First-principles data

When AlSb (F-43m) with Si on 1.56% of the Sb sites (2.7×10²⁰ cm⁻³) (periodic array of neutral dopants, at the undoped r2SCAN+rVV10 lattice, no spin-orbit coupling) is calculated with LAK on r2SCAN geometries (remark: not checked against measurements), the rms hole–defect scattering matrix element of the dopant multiplied by supercell volume Ω, for q = 0.44 Å⁻¹ at 0.16 eV from the valence band maximum is 31 eV Å³.